First-principles data

Crystal	Space group	Case	Functional	Remark	ΔE<sub>f</sub> [eV per atom]
Au<sub>2</sub>GeZn	Fm-3m	-	SOGGA	-	0.0
C<sub>3</sub>HfTaW	Imm2	-	GGA-PBEsol	-	-0.5
CuNbRu<sub>2</sub>	P4/mmm	-	RPA@r2SCAN	-	-0.1
AuHS	P-1	-	r2SCAN+D3(BJ)	-	-0.1
CuInSSe	I2<sub>1</sub>2<sub>1</sub>2<sub>1</sub>	-	HSE	-	-0.6
NaPt<sub>2</sub>Se<sub>3</sub>	R-3m	-	r²SCAN	-	-0.7
C<sub>2</sub>N<sub>2</sub>Nb<sub>3</sub>Ti	P4/mmm	-	HSE	-	-1.0
MgO<sub>3</sub>Pd<sub>2</sub>	Immm	-	RPA@r2SCAN	doubtful: it includes the strain energy of another functional's geometry	-1.0
La2Ni3Ge	R-3m	-	vdW-DF-cx	doubtful: it includes the strain energy of another functional's geometry	-0.5
AlAs<sub>4</sub>Ga<sub>5</sub>Sb<sub>2</sub>	Pmm2	-	MACE-MPA-0 (machine-learned potential)	-	-0.3
CoAuBi3	P21/m	-	PET-OMat-S (machine-learned potential)	-	0.1
HfZrZnGa	I-4m2	-	GGA-PBEsol	-	-0.4
BaO<sub>4</sub>Sr<sub>3</sub>	Pm-3m	-	SevenNet-0 (machine-learned potential)	-	-2.7
As3P	P-1	-	LDA	doubtful: it includes the strain energy of another functional's geometry	0.1
Bi<sub>2</sub>Ga<sub>2</sub>InP	P3m1	-	HSE	doubtful: it includes the strain energy of another functional's geometry	0.0
AgInTi<sub>6</sub>	Pm-3	-	SevenNet-l3i5 (machine-learned potential)	-	-0.1
BrClO<sub>4</sub>Pb<sub>2</sub>Sb<sub>2</sub>	Amm2	-	LDA	-	-1.4
Al<sub>2</sub>GaIn<sub>2</sub>P<sub>5</sub>	R3m	-	GGA-PBEsol	-	-0.4
Ni2AuSn	Fm-3m	-	GAM	-	-0.2
AgGa<sub>2</sub>NaO<sub>4</sub>	R-3m	1/1 superlattice	LDA	-	-1.7
AgGa<sub>2</sub>LiS<sub>4</sub>	I-4	-	MACE-MPA-0 (machine-learned potential)	-	-0.8
Cu2ZnGeSe2STe	P1	-	r²SCAN	-	-0.4
YSi2NbO8	I-4m2	-	r²SCAN	-	-3.2
WNb2Al	P4/mmm	-	PET-OMAD-S (machine-learned potential)	-	-0.1